Calculated properties

Crystal & Space group & System & Functional & Remark & Largest local spin magnetic moment μ$_{spin}$ [Bohr magnetons] \\
\hline
Sr4MoAlO8 & Cmmm & neutral Mo interstitial, 28-atom cell & WC & doubtful: differences from other cells or methods may come from unequal k-meshes, smearings or other settings & 2.798 \\
(100) Co$_{2}$AgCu surface & I4/mmm & film 5.3 angstroms in thickness & HSE06 & doubtful: the cells may be in different spin or electronic states, so their differences needn't come from the stated change & 2.292 \\
CrAlF$_{6}$ & P$\bar{3}$1c & - & PBEsol & - & 2.511 \\
(001) NaRuBi$_{2}$O$_{6}$ surface & P2$_{1}$/c & film 4.0 angstroms in thickness & r2SCAN & not the ground state & 1.651 \\